Computed values

HSE06 gives O substituting for Se (OSe) in antimonselite (Sb$_2$Se$_3$) (Wyckoff position 4c, coordinated by 3 Sb at an average distance of 2.76 Å) an O–Sb nearest-neighbour bond length for charge 0 of 2.01 Å and a magnitude of the O displacement from its lattice site for defect charge 0 of 0.70 Å.